With PBEsol on HSE06 geometries, we obtain for Y on Hf's site next to a vacancy of O in HfZrO4 [Pc] (polar orthorhombic phase, Hf and Zr in alternate (001) planes, charge 0, spin 1/2, on the O site with 2 Hf and 1 Zr at a mean 2.11 Å, about C1 symmetry, nucleus: Hf with 6 O at 2.02 to 2.22 Å, 3.6 Å from the atom with the most spin) (remark: the isotropic part lacks core polarization) an isotropic component of the ¹⁷⁷Hf hyperfine tensor of 57.6 MHz and a ¹⁷⁷Hf anisotropic hyperfine parameter b (A∥ = a + 2b) of 8.09 MHz.